## TiNbCo3Al3 (space group Pmm2)
PET-OMat-S (machine-learned potential) results
lowest optical phonon frequency at Γ (imaginary shown as negative): 31.86 1/cm

## RhCu6 (space group Fmmm)
MACE-MPA-0 (machine-learned potential) results
lowest optical phonon frequency at Γ (imaginary shown as negative): -68.41 1/cm

## half-Heusler YNiBi (space group F-43m), -1% biaxial strain in the (001) plane
r2SCAN results
lowest optical phonon frequency at Γ (imaginary shown as negative): 147.7 1/cm

## PbVF6 (space group R-3m)
SevenNet-l3i5 (machine-learned potential) results
lowest optical phonon frequency at Γ (imaginary shown as negative): -39.95 1/cm

## Nb2V3Mo (space group R-3m)
SevenNet-0 (machine-learned potential) results
lowest optical phonon frequency at Γ (imaginary shown as negative): 53.18 1/cm

## Ni8Ga (space group I4/mmm)
PBEsol results
lowest optical phonon frequency at Γ (imaginary shown as negative): 167.2 1/cm

## FeTi2Te4 (space group C2/m)
PBEsol results
lowest optical phonon frequency at Γ (imaginary shown as negative): 88.34 1/cm

## ZnIn2GeAs4 (space group I-42m)
SG4 results
lowest optical phonon frequency at Γ (imaginary shown as negative): 51.45 1/cm

## Al7PSb6 (space group I-4m2)
PBEsol results
lowest optical phonon frequency at Γ (imaginary shown as negative): 40.24 1/cm

## Li3NbO4 (space group I-42m)
PBEsol results
lowest optical phonon frequency at Γ (imaginary shown as negative): 245.2 1/cm
average ε∞: 3.234
static refractive index n(0) averaged over directions: 1.798
optical anisotropy Δn (ne − no): -0.013

## MnBeZn2S4 (space group I-42m)
PET-OMat-S (machine-learned potential) results
lowest optical phonon frequency at Γ (imaginary shown as negative): 98.04 1/cm

## La3Al15Zr5O37 (space group Cc), cell parameters taken from La3Al15Ti5O37
PBEsol results
remark: doubtful: the cell isn't fully relaxed
lowest optical phonon frequency at Γ (imaginary shown as negative): 34.22 1/cm

## Ba4SbI5 (space group Immm)
PET-OMAD-S (machine-learned potential) results
lowest optical phonon frequency at Γ (imaginary shown as negative): 19.31 1/cm

## RbNaRhF6 (space group P312)
r2SCAN results
lowest optical phonon frequency at Γ (imaginary shown as negative): 45.59 1/cm

## Pd2BiTe3 (space group P-3m1)
PBEsol results
lowest optical phonon frequency at Γ (imaginary shown as negative): 62.49 1/cm

## Hf2Ga2C (space group R-3m)
HSE06 results
lowest optical phonon frequency at Γ (imaginary shown as negative): 72.00 1/cm

## C6H10Cl4N4Ni (space group P-1)
rVV10 results
lowest optical phonon frequency at Γ (imaginary shown as negative): 39.70 1/cm

## Zr4CoPt3Ge4 (space group Pm)
PET-OMat-S (machine-learned potential) results
lowest optical phonon frequency at Γ (imaginary shown as negative): 72.78 1/cm

## MoAgCl6 (space group R-3)
PET-OMat-S (machine-learned potential) results
lowest optical phonon frequency at Γ (imaginary shown as negative): 40.52 1/cm

## C4H8N2Se4 (space group C2/m)
r2SCAN+D3(BJ) results
lowest optical phonon frequency at Γ (imaginary shown as negative): 18.28 1/cm

## D022 NbAl3
PET-OMat-S (machine-learned potential) results
lowest optical phonon frequency at Γ (imaginary shown as negative): 172.4 1/cm

## Ni2Cu3Au3 (space group P2/m)
MACE-MPA-0 (machine-learned potential) results
lowest optical phonon frequency at Γ (imaginary shown as negative): 18.90 1/cm

## TiMn2Mg (space group P4/mmm)
PBEsol results
remark: doubtful
lowest optical phonon frequency at Γ (imaginary shown as negative): 114.1 1/cm

## Fe2NiZnP (space group P4/mmm)
PET-OMat-S (machine-learned potential) results
remark: not the ground state
lowest optical phonon frequency at Γ (imaginary shown as negative): -121.5 1/cm